First-principles data

PBE+D3 run on Re₂P (#62) finished: formation energy from the elements = -0.39 eV/atom
AM05 run on Pt₂Al₃ (#164) finished: V/N = 15.8 A^3/atom